formula & theory & result \\
\hline
SrCaSi(001)/AlP(100) junction & r2SCAN+rVV10 & shortest distance across 2.23 Å; interface dipole -3.22 eV \\
Ti$_{2}$AlN(0001)/CdAs$_{2}$(100) junction & r2SCAN+rVV10 & shortest distance across 2.46 Å; interface dipole 1.31 eV \\
LaMg$_{2}$(111)/B$_{6}$O(0001) junction & r2SCAN+rVV10 & shortest distance across 2.32 Å; interface dipole -1.49 eV \\
Pm-3m SmRh(111) on P63/mmc WS2(0001) & r2SCAN+rVV10 & shortest distance across 2.34 Å; interface dipole -0.69 eV \\
Mo$_{3}$Al$_{2}$C(110)/cubic CdS(110) junction & r2SCAN+rVV10 & shortest distance across 2.29 Å; interface dipole -0.16 eV \\
P63/mmc Nd(0001) on I-42m Cu2ZnGeS4(110) & r2SCAN+rVV10 & shortest distance across 2.70 Å; interface dipole -1.77 eV \\
TiAl$_{3}$(112)/SiO$_{2}$(101) [P4$_{1}$2$_{1}$2] junction & r2SCAN+rVV10 & shortest distance across 1.94 Å \\
Pnma Ru2Si(100) on R3m BaTiO3(11-20) & r2SCAN+rVV10 & shortest distance across 1.92 Å; interface dipole 0.60 eV \\
Ba$_{5}$Sb$_{4}$(100)/SiC$_{2}$N$_{4}$(100) junction & r2SCAN+rVV10 & shortest distance across 2.47 Å \\
TiC(100)/AgGaS$_{2}$(110) junction & r2SCAN+rVV10 & shortest distance across 2.13 Å; interface dipole -1.11 eV \\
Fddd TiGe2(001) on C2/c Nb2O5(100) & r2SCAN+rVV10 & shortest distance across 1.91 Å; interface dipole -1.30 eV \\
Pm-3n W(100) on C2/c NdB3O6(10-1) & r2SCAN+rVV10 & shortest distance across 2.15 Å; interface dipole 1.77 eV \\
NbAu$_{2}$(11$\bar{2}$0)/MoO$_{3}$(100) junction & r2SCAN+rVV10 & shortest distance across 2.10 Å; interface dipole -1.40 eV \\
FeNi$_{3}$(110)/LaLuO$_{3}$(001) junction & r2SCAN+rVV10 & shortest distance across 1.94 Å; interface dipole 1.90 eV \\
WB(001)/cubic GeTe(100) junction & r2SCAN+rVV10 & shortest distance across 2.25 Å; interface dipole 0.22 eV \\
LiPd(10$\bar{1}$1)/La$_{2}$Hf$_{2}$O$_{7}$(110) junction & r2SCAN+rVV10 & shortest distance across 1.90 Å; interface dipole 0.75 eV \\
HfTe$_{2}$(0001)/Ca$_{3}$AsN(110) junction & r2SCAN+rVV10 & shortest distance across 3.11 Å; interface dipole 2.22 eV \\
Ni$_{3}$S$_{2}$(01$\bar{1}$2)/AlGa$_{3}$N$_{4}$(010) [wurtzite (11-20)] junction & r2SCAN+rVV10 & shortest distance across 1.91 Å; interface dipole -0.02 eV \\
FeAl$_{6}$(001)/InGaN$_{2}$(010) [wurtzite (10-10)] junction & r2SCAN+rVV10 & shortest distance across 1.79 Å; interface dipole -0.07 eV \\
ErSb(100)/ZrS$_{2}$(0001) junction & r2SCAN+rVV10 & shortest distance across 2.84 Å; interface dipole -1.27 eV \\
Cmcm ZrGe2(010) on I4/mmm Ba2SnO4(001) & r2SCAN+rVV10 & shortest distance across 1.89 Å; interface dipole 2.35 eV \\
Mo$_{2}$B(101)/YFeO$_{3}$(001) junction & r2SCAN+rVV10 & shortest distance across 1.99 Å; interface dipole 0.34 eV \\
ZrTe(11$\bar{2}$0)/Bi$_{4}$O$_{7}$(010) junction & r2SCAN+rVV10 & shortest distance across 1.83 Å; interface dipole 0.70 eV \\
Cmcm ZrGe2(010) on F-43m GaN(110) & r2SCAN+rVV10 & shortest distance across 2.17 Å; interface dipole -0.87 eV \\